Calculated properties

Within transition-state theory on r²SCAN+rVV10, the reaction O-H* + Ru(dmbd)(CO)3 → O-Ru(CO)3(dmbd·H)* (Ru(dmbd)(CO)3 = tricarbonyl(2,3-dimethylbutadiene)ruthenium) at a full inhibitor layer of acetic acid (bound by AcOH + OH* → C2H3O2* + H2O; 3.4 per nm²), less one molecule per cell, on amorphous SiO2 with 4.1 OH per nm² (1.45 nm² cell, gas at 10 Pa) (remark: not checked against measurements; one patch of a glass that a learned potential made; the product can fall back, so it assumes a further step that takes 1 s; the slab has a lower form; with estimated vibrations) is found to have a base-10 logarithm of the per-site net rate in s⁻¹ at 150 °C, assuming no competing reactions of -10.3, a base-10 logarithm of the per-site net rate in s⁻¹ at 250 °C, assuming no competing reactions of -10.9 and a base-10 logarithm of the per-site net rate in s⁻¹ at 350 °C, assuming no competing reactions of -11.6.